Task: estimate the r2SCAN result for Sc<sub>3</sub>RhC<sub>4</sub> (Immm, no. 71).
Answer: calculated energy band gap 0.00 eV